PbSnO$_3$ (lead metastannate) in C2/m, No. 12, under an applied pressure of 6 GPa by OFR2 (remark: doubtful: it includes the strain energy of another functional's geometry) → enthalpy with the Fd$\bar{3}$m phase taken as zero -87.97 meV per atom